Calculations on Ta₈Au [No. 139] with HSE03 yield a volume of 18.0 Å³/atom.